Computed values

HSE06 ΔSCF on r2SCAN+rVV10 geometries run on clean GaAs(110) surface, N atom (bonded to 2 C and Sn; one of 2 alike) of intact adsorbed Sn(NMe2)4, coverage 0.74 per nm² (remark: its lab check passed, but had no case like this; partly dissociated, with a bond stretched by over 18%) finished: N 1s binding energy (referenced to the vacuum level of the adsorbate-free surface, calibrated to one measured line) = 402.49 eV
DFT (r2SCAN) run on cubic beryllium selenide [F4̄3m, cubic], in shear on (111) along [11-2], other stresses relaxed finished: strain perpendicular to the slip plane at a shear strain of 21% = 0.4 %, strain perpendicular to the slip plane at a shear strain of 24.5% = 0.4 %, strain perpendicular to the slip plane at a shear strain of 28% = 0.4 %, strain perpendicular to the slip plane at a shear strain of 31.5% = 0.3 %, strain perpendicular to the slip plane at a shear strain of 35% = 0.2 %, strain perpendicular to the slip plane at a shear strain of 38.5% = 0.2 %
PBEsol ΔSCF on r2SCAN+rVV10 geometries run on bare Pnma-NiSi(010) (shortest cell edge along b), C atom (bonded to 3 H and C; one of 4 alike) of intact adsorbed Hf(NEtMe)4, coverage 0.44 per nm² (remark: its lab check passed, but had no case like this; the thin slab distorts; the surface is metastable, as it has a lower form; a charge-transfer final state, so the main line may lie higher) finished: C 1s core-level binding energy (CLBE, Fermi-level reference, aligned to one measured peak) = 285.98 eV
r2SCAN+rVV10 run on initially unpassivated niobium (110) surface with nitrogen adsorbed to an areal density of 1.1 atoms/nm², 0.92 nm² cell finished: mean Bader charge before modification of surface Nb bonded to 1 N of the added atoms = -0.06 e, mean net atomic charge (Bader) after modification, surface Nb with 1 added N neighbours = 0.35 e, starting mean length of the surviving Nb–Nb back bonds at surface Nb to which 1 added N will be bonded = 2.829 angstrom, mean bond distance from surface Nb carrying 1 added N to its back-bonded Nb neighbours, intact bonds, after modification = 2.886 angstrom
PBEsol on r2SCAN geometries run on cubic trinickel silicide [Pm3̄m, cubic], Li on the Ni site, rich limits set by the pure elements or spontaneous vacancies, ignoring other compounds (remark: not checked against measurements) finished: dissolution energy of Li from bulk Li (Ni-rich) = 0.40 eV, dissolution energy of Li from bulk Li (Si-rich) = -0.31 eV
HSE06 on r2SCAN geometries run on amorphous InGaO_x (In/Ga = 1/1), O atom (bonded to 1 In and 2 Ga; 2.53 Å from the defect) at an O vacancy holding one H (charge -1; as H on metal; the missing O was bonded to 3 In and 1 Ga; nearest metals In at 1.6 Å, Ga at 1.7 Å, In at 2.4 Å, In at 2.4 Å and Ga at 3.6 Å) (remark: such values missed their lab check; a learned potential made the glass; metals trap two of the electrons, and in HSE06 such forms are almost never as stable as charge +1) finished: ¹⁷O C_Q = 4.83 MHz
r2SCAN on HSE06 geometries run on monoclinic ZrO2 [P21/c], C on O's site next to Si on Zr's site, charge +1, spin 1/2, on the O site with 4 Zr at a mean 2.21 Å, about C1 symmetry, nucleus: O with 1 C at 1.43 Å and 3 Zr at 2.14 to 2.41 Å, 1.43 Å from the atom with the most spin (remark: this charge is never the stable one; in a test radical the isotropic part was over 25% off the all-electron value) finished: isotropic ¹⁷O hyperfine constant A_iso = -26.6 MHz, electron–nuclear dipolar coupling constant T for ¹⁷O (A∥ = A_iso + 2T) = -18.9 MHz
hybrid DFT (HSE06) run on 4H-SiC with SiO₂ films on its polar faces, C atom (bonded to 1 C at 1.52 Å and 3 Si at 1.97 to 1.98 Å; 1.6 Å from the defect's centre; 3.2 Å into the 4H-SiC from the interface at the C face (000-1) of 4H-SiC) at a Si vacancy (charge +2; 3.8 Å into the 4H-SiC from the interface at the C face (000-1) of 4H-SiC) in a stack (remark: one small model of the interface; atoms move off their sites) finished: ground-state IAO charge of C = -0.71 e